Calculated properties

PBEsol predicts that the (010) facet of NaAgCo₂O₄ in #12 (7.2 Å film) has a γ_surf of 1.5 J/m2.
r2SCAN predicts that the (100) surface of Hf3Zr2TiN6 in C2/m (14.2 Å film) has a work function φ of 3.2 eV.
HSE06 gives the (110) facet of ordered Sc₀.₅Al₀.₅N in #123 (19.3 Å film) a calculated Eg of 2.1 eV.
PBE gives the (010) facet of ordered NiGe₀.₅Si₀.₅ in #26 (17.2 Å film) an electronic DOS in a window of about ±0.2 eV centered on the Fermi energy of 0.452 states/eV per atom.
PBE+D3(BJ) predicts that a lead substitutional on indium (Pb_In) in ordered In₀.₅Ga₀.₅Se in #164 (1 in 8) has a cell length a of 3.917 angstrom, a lattice constant c of 16.48 angstrom, a mean dopant–neighbour distance over the 4 closest atoms of 2.788 angstrom and an atomic volume change ΔΩ/Ω0 of 1.101 %.
r2SCAN predicts that a neutral antimony-on-lithium antisite (Sb_Li) in LiSb in #123 (32-atom cell, Li-rich) (remark: doubtful) has an energy of formation of 3.1 eV.
PBEsol+D3 predicts that a two-dimensional crystal of BiSbTe₃ in #8 (2 layers) has an electron effective mass m* of 0.09 m_0.
HSE06@PBE predicts that InGa5N6 in Cm has a calculated largest spacing between adjacent energy levels near the Fermi level of 2.470 eV and a calculated energy separation between the highest filled and lowest empty states of 2.470 eV.
vdW-DF-C09 predicts that a sheet of alpha-SnO in P4/nmm (1 layer) has a calculated smallest direct gap of 3.196 eV. In the lab, bulk SnO (P4/nmm) shows a smallest direct gap of 2.5 eV.
PBEsol gives the (001) facet of altaite (lead telluride) (16.1 Å film) a calculated smallest direct gap of 0.742 eV. As measured, bulk PbTe (rocksalt, Fm-3m) has a smallest direct gap of 0.32 eV (300 K).
PBE predicts that the (110) facet of Co₂Pd in #139 (3.7 Å film) has a ⟨dNN⟩ of 2.364 angstrom, a slab thickness d between the centres of the outermost atoms of 2.098 angstrom and a shortest interatomic contact of 2.261 angstrom.
LDA gives the neutral titanium vacancy (V_Ti) in rock salt titanium nitride in #225 (32-atom cell, N-rich) (remark: doubtful: it includes the strain energy of another functional's geometry) an energy of formation of -0.2 eV.
GLLB-SC predicts that a sheet of Ga2TeS has a hole effective mass (harmonic mean over directions) of 0.192 m_0.
LDA gives the (10-10) facet of TiNb₂CN₂ in #164 (8.1 Å film) (remark: doubtful: it includes the strain energy of another functional's geometry) a γ_surf of 3.1 J/m2.
LDA gives Sc₆VTe₂ in #189 an enthalpy of formation of -0.6 eV atom⁻¹.
LDA gives a two-dimensional crystal of ordered FeS₀.₅Se₀.₅ in #99 (1 layer) an electronic DOS in a window of about ±0.2 eV centered on the Fermi energy of 0.613 states/eV per atom.
PBEsol gives NbWS₂Se₂ in #187 (remark: doubtful) an electronic DOS in a window of about ±0.4 eV centered on the Fermi energy of 0.395 states/eV per atom.
PBE+D3(BJ) gives a two-dimensional crystal of TaPtAs₂Br₂ in #6 (2 layers) a ⟨dNN⟩ of 2.594 angstrom, a distance between the outermost atomic planes of 11.26 angstrom and a mean interlayer distance of 6.891 angstrom.
PBEsol predicts that the (100) facet of LaSbTe in #129 (8.7 Å film) has an electron affinity of 4.2 eV.
r2SCAN predicts that a two-dimensional crystal of CdCl₂ (cadmium chloride) in #166 (4 layers) has an ionisation energy of 8.3 eV.
revPBE predicts that the neutral palladium vacancy (V_Pd) in Li₂PdO₂ in #71 (45-atom cell) (remark: doubtful: the moment doesn't fit the electron count, so bands are partly filled on this k-mesh) has a M_tot per cell of 1.778 μ_B and a maximum site-projected spin moment of 0.268 μ_B.
rev-vdW-DF2 gives Y₂HfB₆ in #166 an electronic DOS in a window of about ±0.4 eV centered on the Fermi energy of 0.267 states/eV per atom and an alloy formation enthalpy from the P6/mmm parent compounds YB₂ and HfB₂ of 31.99 meV atom⁻¹.
WC gives a phosphorus substitutional on silicon (P_Si) (next to 4 Ge) in Si₂CGe in #25 (6.25% P) an electronic DOS in a window of about ±0.4 eV centered on the Fermi energy of 0.159 states/eV per atom.
PET-MAD-S 1.6 (machine-learned potential) gives a sodium substitutional on strontium (Na_Sr) in Sr₂TiRuO₆ in #123 (1 in 8) a substitutional energy of 3.6 eV.
PBE gives the (11-20) surface of LiNbO3-type ZnTiO3 in R3c (5.1 Å film) a γ_surf of 0.9 J/m2.
PBEsol gives HfSn₂GeO₈ in #10 a hole effective mass (harmonic mean over directions) of 1.600 m_0 and an alloy formation enthalpy from the P2/m parent compounds HfSn₃O₈ and HfGe₃O₈ of 16.03 meV atom⁻¹.
PBE gives the (10-10) facet of ε-tantalum nitride in #189 (6.0 Å film) an electronic DOS in a window of about ±0.2 eV centered on the Fermi energy of 0.445 states/eV per atom.
PBEsol predicts that Sn₃PtSe₂S₆ in #166 has a hole effective mass (harmonic mean over directions) of 0.657 m_0 and an alloy formation enthalpy from the R-3m parent compounds Sn₃PtS₈ and Sn₃PtSe₈ of 7.991 meV atom⁻¹.
PET-MAD-S 1.6 (machine-learned potential) gives the (001) surface of CdSnO3 in Pnma (5.6 Å film) a γ_surf of 1.3 J/m2.
PBE+D3(BJ) predicts that a two-dimensional crystal of ZnPTe₃ in #12 (1 layer) has an ionisation energy of 4.8 eV.
mBJ predicts that MgZnSn₂O₆ in #146 has a calculated Eg of 3.4 eV.
PBE predicts that the (100) facet of α-PbO2-type tin dioxide (9.5 Å film) has an ionisation energy of 7.7 eV. As measured, SnO2 (P42/mnm) has an ionisation energy of 8.6 eV.